Calculated properties

the gas-phase dissociative electron attachment e⁻ + Si(SiH3)F2 → SiF2⁻ + SiH3 by PBE0-D3(BJ)//ωB97X-D3(BJ) (remark: not checked against measurements) → thermodynamic threshold (T = 0 K) 0.91 eV
the gas-phase dissociative ionization e⁻ + ZnMe(NCO) → Zn(NCO) + CH3⁺ + 2 e⁻ by PBE0-D3(BJ)//ωB97X-D3(BJ) (remark: not checked against measurements) → thermodynamic threshold (T = 0 K) 13.23 eV
gas-phase dissociative ionization e⁻ + MgCp(NCO) → Mg(NCO)⁺ + Cp + 2 e⁻ by ωB97M-V//ωB97X-D3(BJ) (remark: not checked against measurements) → thermodynamic threshold (T = 0 K) 11.33 eV
reaction SiH(SiH3)2(g) + e⁻ → Si(SiH3)2(g) + H⁻(g) by CCSD(T)//ωB97X-D3(BJ) (remark: not checked against measurements) → thermodynamic threshold (T = 0 K) 2.35 eV
CH2⁺ + CHF + 2e⁻ fragmentation channel of gas-phase C2H3F under electron impact, parent molecule: fluoroethylene by ωB97M-V//ωB97X-D3(BJ) → thermodynamic threshold (T = 0 K) 17.20 eV
electron-attachment-induced fragmentation of vapor-phase PCl2(SH) into PCl(SH)⁻ and neutral Cl by PBE0-D3(BJ)//ωB97X-D3(BJ) (remark: not checked against measurements) → thermodynamic threshold (T = 0 K) 1.56 eV
gas-phase ion-pair formation e⁻ + AlMe(NHMe) → AlMe⁺ + NHMe⁻ + e⁻ by CCSD(T)//ωB97X-D3(BJ) (remark: not checked against measurements) → thermodynamic threshold (T = 0 K) 10.07 eV
gas-phase ion-pair formation e⁻ + PMe2Ph → PMe2⁺ + Ph⁻ + e⁻ by B2GP-PLYP-D3(BJ)//ωB97X-D3(BJ) (remark: not checked against measurements) → thermodynamic threshold (T = 0 K) 10.45 eV
e + IrOCl3 → Cl + IrOCl2+ + 2e (dissociative ionization, gas phase) by PBE0-D3(BJ)//ωB97X-D3(BJ) (remark: not checked against measurements) → thermodynamic threshold (T = 0 K) 11.77 eV
the gas-phase dissociative ionization e⁻ + AlCpCl → AlCl + Cp⁺ + 2 e⁻ by ωB97M-V//ωB97X-D3(BJ) (remark: not checked against measurements) → thermodynamic threshold (T = 0 K) 9.77 eV
e + C2H → C + CH+ + 2e (dissociative ionization, gas phase), parent molecule: ethynyl radical by ωB97M-V//ωB97X-D3(BJ) (remark: not checked against measurements) → thermodynamic threshold (T = 0 K) 18.12 eV
polar dissociation of an isolated GaF(OH)2 molecule to Ga(OH)2⁺ and F⁻ by electron impact by r2SCAN-D4//ωB97X-D3(BJ) (remark: not checked against measurements) → thermodynamic threshold (T = 0 K) 9.86 eV